First-principles data

Task: estimate the rev-vdW-DF2 result for SnGeBi2Te5 (R3m, no. 160) (-1% biaxial strain in the (0001) plane).
Answer: a 4.308 Å, length of lattice vector c 54.92 Å, density ρ 7.038 g/cm^3, mean NN distance 3.020 Å, minimum first-shell distance around Ge 2.865 Å and maximum first-shell Ge–neighbour separation r_max 3.240 Å

Q: What does r²SCAN give for PbRbI2Br (Pmmm, no. 47)?
A: The hole conductivity effective mass (directional harmonic mean) is 0.441 m₀.

Task: estimate the PBE+U result for Ni3BaCs4F12 (R-3m, no. 166).
Answer: total magnetic moment per atom 0.30 μ_B/atom

Task: estimate the GGA-PBEsol result for RbSr3AsSe2 (P4/mmm).
Answer: density of states within about 0.2 eV of the Fermi energy 0.247 states/eV per atom